Simulation summary

Rh2Pt in Pnma, (100) surface, 10.8 Å film by vdW-DF3-opt1 (remark: doubtful: it includes the strain energy of another functional's geometry) → γ_surf 2.72 J m⁻²
(110)-oriented WCo2Al surface in P4/mmm, 3.8 Å thick film by WC (remark: doubtful: it includes the strain energy of another functional's geometry) → γ_surf 2.92 J m⁻²
(100)-oriented U2Fe2Sn surface in P4/mbm, 10.8 Å thick film by HISS (remark: doubtful: it includes the strain energy of another functional's geometry) → γ_surf 1.65 J m⁻²
(100)-oriented CrB-type YGe surface, 6.4 Å thick film by optPBE-vdW (remark: doubtful: it includes the strain energy of another functional's geometry) → γ_surf 1.60 J m⁻²
TaNb2 in I4/mmm, (001) surface, 19.7 Å film by MACE-MPA-0 (machine-learned potential) → γ_surf 2.16 J m⁻²
EuIrSn2 in Cmcm, (001) surface, 3.7 Å film by PET-OMat-S (machine-learned potential) → γ_surf 0.94 J m⁻²
(100)-oriented AlB2As3 surface in I-4m2, 8.9 Å thick film by rSCAN (remark: doubtful: it includes the strain energy of another functional's geometry) → γ_surf 1.00 J m⁻²
(100)-oriented Si2CSn surface in Fmm2, 16.5 Å thick film by PET-OMat-S (machine-learned potential) → γ_surf 0.92 J m⁻²
Y4IrAg3 in P4/mmm, (110) surface, 7.4 Å film by r²SCAN+rVV10 → γ_surf 1.27 J m⁻²
(11-20)-oriented KIrF6 surface in R-3m, 15.2 Å thick film by HSE → γ_surf 0.05 J m⁻²
(100)-oriented LaIrAuGa2 surface in P4/nmm, 8.6 Å thick film by GGA-PBEsol → γ_surf 1.19 J m⁻²
VFe4AlSi2 in R-3m, (11-20) surface, 3.9 Å film by PBEsol+SOC (remark: doubtful: it includes the strain energy of another functional's geometry) → γ_surf 2.72 J m⁻²